DFT results

According to r2SCAN, Ti4FeCo (P4/mmm) has a magnetic polarization J of 0.15 T and an electron spin polarisation at εF of -3 %.

At the r2SCAN level, Ti5Zn4Ga (P4/mmm) shows a magnetic polarization J of 0.21 T and an electron spin polarisation at εF of 2 %.